First-principles data

SrS in Pm-3m, electrons; r2SCAN with spin–orbit coupling; Seebeck coefficient at room temperature and a carrier concentration of 1e+18 cm⁻³ -470 μV K⁻¹; Seebeck coefficient at room temperature and a carrier concentration of 1e+19 cm⁻³ -276 μV K⁻¹; Seebeck coefficient at room temperature and a carrier concentration of 1e+20 cm⁻³ -109 μV K⁻¹; Seebeck coefficient at room temperature and a carrier concentration of 1e+21 cm⁻³ -43 μV K⁻¹
AuSb2S2 in P21/m, no. 11, CB electrons; r2SCAN with spin–orbit coupling (remark: The undoped crystal's own electrons and holes change the coefficient by 10 μV/K or more up to 10²⁰ per cm³ at 300 K, up to 10²¹ at 600 K and up to 10²¹ at 900 K, and the second set's often at heavier doping and lower temperature too. Those values, of which some even have their sign reversed, hang on the overlap, and on giving electrons and holes the same relaxation time. r2SCAN can close a real gap. HSE06 gives these bands no gap); Seebeck coefficient at 900 K and a carrier concentration of 1e+18 cm⁻³ 6 μV K⁻¹; Seebeck coefficient at 900 K and a carrier concentration of 1e+19 cm⁻³ 6 μV K⁻¹; Seebeck coefficient at 900 K and a carrier concentration of 1e+20 cm⁻³ 6 μV K⁻¹; Seebeck coefficient at 900 K and a carrier concentration of 1e+21 cm⁻³ 4 μV K⁻¹